DFT results

According to r²SCAN+D3(BJ), the P(Se) defect (next to 2 Sn and 1 Ta) in monoclinic TaSnS2Se2 (Pm) (1 in 8) has a unit-cell edge length a of 5.982 angstrom, a lattice constant b of 3.602 angstrom, a c of 6.590 angstrom, an average of the 3 shortest interatomic distances from the doping site of 2.540 angstrom and an atomic volume change ΔΩ/Ω_0 of -0.840 %.
According to PBEsol, V substituting for Mo in W4Mo (R-3m) (1 in 7) has a unit-cell edge length a of 4.449 angstrom, a c of 13.61 angstrom, an average of the 8 shortest interatomic distances from the doping site of 2.707 angstrom and an atomic volume change ΔΩ/Ω_0 of -0.416 %.
At the r²SCAN level, the As(P) defect in cristobalite-type BPO4 (I-4) (1 in 5) shows a unit-cell edge length a of 4.383 angstrom, a c of 6.698 angstrom, an average of the 4 shortest interatomic distances from the doping site of 1.688 angstrom and an atomic volume change ΔΩ/Ω_0 of 1.885 %.
At the PBE level, the P(C) defect in tetragonal HfNbCN (P4/mmm) (12.5% P) shows a unit-cell edge length a of 3.209 angstrom, a c of 4.612 angstrom, an average of the 6 shortest interatomic distances from the doping site of 2.454 angstrom and an atomic volume change ΔΩ/Ω_0 of 3.163 %.
At the PBEsol level, Ag3Pb3AuBi (Pmm2) shows a unit-cell edge length a of 4.643 angstrom, a lattice constant b of 8.610 angstrom, a c of 4.719 angstrom, a density ρ of 11.89 g/cm3, an average nearest-neighbor distance ⟨d_NN⟩ of 2.965 angstrom and a mean separation ⟨d⟩ between bismuth and its 6 closest neighbors of 3.294 angstrom.
At the PBEsol level, the Pt(Ti) defect in tetragonal Sr2TiFeO6 (P4/mmm) (1 in 4) shows a unit-cell edge length a of 3.850 angstrom, a c of 7.673 angstrom, an average of the 6 shortest interatomic distances from the doping site of 1.977 angstrom and an atomic volume change ΔΩ/Ω_0 of 0.546 %.
According to PBEsol, orthorhombic Fe5Ni (Cmmm) has a unit-cell edge length a of 2.812 angstrom, a lattice constant b of 3.921 angstrom, a c of 11.79 angstrom, a density ρ of 8.633 g/cm3, an average nearest-neighbor distance ⟨d_NN⟩ of 2.410 angstrom and a separation of the closest pair of atoms of 2.408 angstrom.
According to PBEsol, trigonal ordered Mg0.5Cd0.5S (P3m1) has a unit-cell edge length a of 4.076 angstrom, a c of 6.578 angstrom, a density ρ of 3.523 g/cm3, an average nearest-neighbor distance ⟨d_NN⟩ of 2.469 angstrom and a separation of the closest pair of atoms of 2.451 angstrom.
At the PBEsol level, monoclinic HfZr2TiN4 (P2/m) (under +1.2% of biaxial strain in the (001) plane ({0001} on the underlying hexagonal axes)) shows a unit-cell edge length a of 5.436 angstrom, a lattice constant b of 3.195 angstrom and a c of 5.515 angstrom.
At the PBEsol level, Ga substituting for Ge (site 3 of 12) in Ge6Si (Cm) (8.33% Ga) shows a unit-cell edge length a of 13.30 angstrom, a lattice constant b of 3.992 angstrom, a c of 11.98 angstrom, an average of the 4 shortest interatomic distances from the doping site of 2.446 angstrom and an atomic volume change ΔΩ/Ω_0 of 0.428 %.
At the r²SCAN level, the Al(Cd) defect in orthorhombic CdSb (Pbca) (6.25% Al) shows a unit-cell edge length a of 6.531 angstrom, a lattice constant b of 8.327 angstrom, a c of 8.670 angstrom, an average of the 5 shortest interatomic distances from the doping site of 2.838 angstrom and an atomic volume change ΔΩ/Ω_0 of 0.182 %.
When AgInTe2 (chalcopyrite, I-42d) is measured, the density is 6.12 g/cm³ (X-ray). At the PBEsol level, rhombohedral AgInTe2 (R3m) shows a unit-cell edge length a of 4.350 angstrom, a c of 19.31 angstrom, a density ρ of 7.521 g/cm3, an average nearest-neighbor distance ⟨d_NN⟩ of 2.846 angstrom and a separation of the closest pair of atoms of 2.755 angstrom.
According to PBEsol, the Au(Pt) defect in Cr3Si-type Nb3Pt (1 in 8) has a unit-cell edge length a of 5.133 angstrom, an average of the 12 shortest interatomic distances from the doping site of 2.890 angstrom and an atomic volume change ΔΩ/Ω_0 of 0.366 %.
As measured, CrTe (P63/mmc) has a = 3.981, c = 6.211 Å (NiAs type). At the PBE level, NiAs-type CrTe (P63/mmc) shows a unit-cell edge length a of 4.117 angstrom, a c of 6.262 angstrom, a density ρ of 6.490 g/cm3, an average nearest-neighbor distance ⟨d_NN⟩ of 2.846 angstrom and a separation of the closest pair of atoms of 2.846 angstrom.
Experimentally, TlBiTe2 (R-3m) has a = 4.509, c = 23.13 Å (F5_1). At the PBE level, rhombohedral TlBiTe2 (R-3m) shows a unit-cell edge length a of 4.582 angstrom and a c of 24.18 angstrom.
According to r²SCAN, monoclinic Ta2W2Mo3 (C2/m) has a unit-cell edge length a of 18.32 angstrom, a lattice constant b of 4.517 angstrom, a c of 2.781 angstrom, a density ρ of 14.77 g/cm3, an average nearest-neighbor distance ⟨d_NN⟩ of 2.747 angstrom and a lattice angle β of the conventional cell of 95.99 deg.
According to LDA, orthorhombic PtPdSi2 (Pmc21) has a unit-cell edge length a of 3.530 angstrom, a lattice constant b of 5.937 angstrom and a c of 5.515 angstrom.
At the PBE level, rhombohedral TiMoAl10 (R-3) shows a unit-cell edge length a of 4.996 angstrom and a c of 26.48 angstrom.
At the PBE level, rhombohedral Li4AgF5 (R-3m) shows a unit-cell edge length a of 2.928 angstrom and a c of 38.77 angstrom.
According to PBEsol, AlB2P2As (Imm2) has a unit-cell edge length a of 3.413 angstrom, a lattice constant b of 3.436 angstrom, a c of 15.25 angstrom, a density ρ of 3.445 g/cm3, an average nearest-neighbor distance ⟨d_NN⟩ of 2.079 angstrom and a separation of the closest pair of atoms of 2.019 angstrom.
According to PBEsol, ScRu (R-3m) (under +2% of biaxial strain in the (111) plane) has a unit-cell edge length a of 4.571 angstrom and a c of 5.356 angstrom.
According to PBEsol, cubic MgGeFe4O8 (F-43m) has a unit-cell edge length a of 8.398 angstrom.
According to PBEsol, Te substituting for Cl in Sr3Fe2O5Cl2 (I4/mmm) (25% Te) (remark: not the ground state) has a unit-cell edge length a of 3.888 angstrom, a c of 24.81 angstrom, an average of the 5 shortest interatomic distances from the doping site of 3.169 angstrom and an atomic volume change ΔΩ/Ω_0 of 5.830 %.
At the PBE level, rhombohedral ZrTiCS (R3m) shows a unit-cell edge length a of 3.346 angstrom, a c of 17.60 angstrom, a density ρ of 5.345 g/cm3, an average nearest-neighbor distance ⟨d_NN⟩ of 2.317 angstrom and a separation of the closest pair of atoms of 2.196 angstrom.
At the PBE level, the Sb(Ge) defect (site 2 of 3) in monoclinic ordered Ge1.5Si1.5N4 (Pm) (1 in 6) shows a unit-cell edge length a of 8.048 angstrom, a lattice constant b of 3.041 angstrom, a c of 7.983 angstrom, an average of the 4 shortest interatomic distances from the doping site of 2.032 angstrom and an atomic volume change ΔΩ/Ω_0 of 3.964 %.
According to PBE, the Bi(Ge) defect (site 2 of 2) in tetragonal ordered Ge2.5Si0.5N4 (I-4) (10% Bi) has a unit-cell edge length a of 6.920 angstrom, a c of 6.988 angstrom, an average of the 4 shortest interatomic distances from the doping site of 2.167 angstrom and an atomic volume change ΔΩ/Ω_0 of 4.846 %.
According to PBEsol, TaSiC2 (P3m1) has a unit-cell edge length a of 3.199 angstrom and a c of 10.94 angstrom.
At the PBE level, monoclinic Mg4Zn3O7 (C2/m) shows a unit-cell edge length a of 9.609 angstrom, a lattice constant b of 4.280 angstrom and a c of 6.771 angstrom.
At the PBE level, a (10-10) film of HfSi (about 13 Å thick) shows a unit-cell edge length a of 3.737 angstrom, a lattice constant b of 6.649 angstrom, an average nearest-neighbor distance ⟨d_NN⟩ of 2.684 angstrom and a thickness d from the bottommost to the topmost atom of 11.62 angstrom.
According to PBE+D3(BJ), the O(Cl) defect in β-HfNCl (under +1.6% of biaxial strain in the (0001) plane (on the ordered crystal's own axes), 25% O) has a unit-cell edge length a of 3.631 angstrom, a c of 25.79 angstrom, an average of the 6 shortest interatomic distances from the doping site of 2.428 angstrom and an atomic volume change ΔΩ/Ω_0 of -5.690 %.
According to PBE, FeCoB (Ima2) has a unit-cell edge length a of 4.204 angstrom, a lattice constant b of 5.043 angstrom, a c of 5.036 angstrom, a density ρ of 7.814 g/cm3, an average nearest-neighbor distance ⟨d_NN⟩ of 2.132 angstrom and a separation of the closest pair of atoms of 2.102 angstrom.
According to PBE, monoclinic NbVO5 (Cm) has a unit-cell edge length a of 12.35 angstrom, a lattice constant b of 3.727 angstrom, a c of 4.123 angstrom, a density ρ of 3.917 g/cm3, an average nearest-neighbor distance ⟨d_NN⟩ of 1.771 angstrom and a lattice angle β of the conventional cell of 90.61 deg.